{"compound": "ZrO2 in the polar orthorhombic (Pca2₁) phase with anion-site N (3.12%) and compensating vacancies on 1.56% of the O sites", "system": "Zr32O61N2 supercell of a (111) film at +2% biaxial strain, uniform switching path where polar and spacer layers trade places in function", "method": "r2SCAN+rVV10", "transition-state volume per cation [Å³]": 34.65, "calculated energy band gap (at the transition state) [eV]": 3.42}
{"compound": "near-interface H interstitial at coherently strained In0.5Ga0.5As on InP(001)", "system": "1.1 Å into InP from interface 1, bonded to 1 P in charge state +1 and to 2 In in charge state -1", "method": "DFT (r2SCAN)", "remark": "one site in one model; shallow levels aren't counted; its depth differs with its charge", "stable charge state across the In0.5Ga0.5As band gap [e]": 1}
{"compound": "gaseous ReMe4", "system": "name: tetramethylrhenium", "method": "binary-encounter-Bethe (BEB) theory on G0W0 levels//ωB97X-D3(BJ)", "remark": "not checked against measurements", "rate coefficient for ionization by electron impact (Maxwell–Boltzmann distribution, k_BT_e = 2 eV) [m³/s]": 1.7e-15, "rate coefficient for ionization by electron impact (Maxwell–Boltzmann distribution, k_BT_e = 3 eV) [m³/s]": 8.7e-15, "rate coefficient for ionization by electron impact (Maxwell–Boltzmann distribution, k_BT_e = 5 eV) [m³/s]": 4.2e-14, "rate coefficient for ionization by electron impact (Maxwell–Boltzmann distribution, k_BT_e = 10 eV) [m³/s]": 1.8e-13}
{"compound": "Ge (germanium)", "system": "C_Ge–S_Ge pair, at the measured lattice, charge +1, spin 1/2, about C3v symmetry, nucleus: S with 3 Ge at 2.40 Å, part of the defect, 3.29 Å from the atom with the most spin", "method": "hybrid DFT (HSE06)", "remark": "the isotropic part lacks core polarization", "smallest-magnitude principal value of the ³³S hyperfine tensor [MHz]": 23.2, "³³S principal hyperfine coupling constant of intermediate magnitude [MHz]": 23.2, "largest-magnitude principal component of A(³³S) [MHz]": 27.4}
{"compound": "the aqueous conversion of [Co(SO4)(OH)(H2O)4] (octahedral, singlet, ligand bound by 1 sulfuryl O) to [Co(SO4)(OH)(H2O)3] (octahedral, singlet, ligand bound by 2 sulfuryl O)", "system": "balanced by liquid water; ligand, in any protonation state: sulfate", "method": "LC-ωPBE-D3(BJ)/SMD//B3LYP-D4 with no outer waters", "remark": "not checked against measurements", "standard Gibbs energy change at 25 °C [kJ/mol]": 3.1}
{"compound": "isolated W adatom on 2 ML of pseudomorphic Ru on Rh(111)", "method": "RPBE", "remark": "not checked against measurements; the added element's arrangement is assumed", "lowest-barrier direction's hop activation energy [eV]": 0.602}
{"compound": "InAlP2 (P-4m2) with Sn on 12.5% of the In sites (1.4×10²¹ cm⁻³)", "system": "ordered alloy, periodic array of neutral dopants, at the undoped r2SCAN lattice, no spin-orbit coupling", "method": "HSE06 on r2SCAN geometries", "remark": "not checked against measurements", "ΔEV on doping (host-core aligned) [eV]": -0.054, "remaining spectral weight at the top of the valence band [%]": 99, "proportion of the VBM wavefunction residing on Sn [%]": 1.3, "doping-induced conduction band edge shift (aligned at the host cores) [eV]": -0.110, "fraction of spectral weight preserved at the conduction band edge [%]": 99, "projection of the CBM state onto Sn [%]": 9.6}
{"compound": "Si-doped InSb (F-43m, 9.0×10²⁰ cm⁻³, 6.25% of In sites substituted)", "system": "periodically arranged neutral impurities, cell dimensions from r2SCAN+rVV10 for the undoped crystal, no spin-orbit interaction", "method": "TASK on r2SCAN geometries", "remark": "not checked against measurements", "free-electron-to-donor ratio n/ND": 1}
{"compound": "AlN (aluminum nitride)", "system": "Li_Al–Mg_Al pair, charge -1, spin 1, about Cs symmetry, nucleus: Al with 4 N at 1.85 to 1.91 Å, 1.85 Å from the atom with the most spin, mean of 2 alike", "method": "hybrid DFT (HSE06)", "remark": "the isotropic part lacks core polarization", "²⁷Al Fermi contact coupling A_iso [MHz]": -14.4, "²⁷Al anisotropic hyperfine constant b (A∥ = a + 2b) [MHz]": 0.56}
{"compound": "gas-phase protolysis Ru(CH3)Cp(CO)2 + HCOOH → Ru(HCOO)Cp(CO)2 + CH4", "method": "ωB97X-D3(BJ)", "molar entropy of the transition structure for elementary step 1 of 2 on the singlet PES relative to the separated reactants (298 K, 1 bar) [J/(mol K)]": -163.7, "ΔZPVE (TS minus isolated reactants, singlet PES, step 1 of 2) [kJ/mol]": -10.7}
{"compound": "amorphous Ga2O3", "system": "O atom (bonded to 3 Ga; 3.49 Å from the defect) at interstitial H (charge -1; as H on metal; nearest metals Ga at 1.6 Å, Ga at 2.3 Å, Ga at 3.0 Å, Ga at 3.1 Å and Ga at 3.2 Å)", "method": "HSE06 on r2SCAN geometries", "remark": "such values missed their lab check; a learned potential made the glass; usually not the lowest form at this charge", "¹⁷O quadrupolar coupling constant C_Q [MHz]": 2.38}
{"compound": "uncovered (0001) face of cobalt", "system": "C atom (in C11H10Co2O5; bonded to 2 C and 2 Co) of the adsorbed product of the step CCTBA → CO* + C11H10Co2O5* (CCTBA dissociates at its Co-C bond), coverage = 1.19/nm2", "method": "RPBE ΔSCF on r2SCAN+rVV10 geometries", "remark": "not checked against measurements; the product may have lower forms", "core-level C 1s binding-energy shift (relative to C bonded to 2 C and 2 Co in gaseous CCTBA, after adding the adsorbate-free surface's work function) [eV]": -1.80}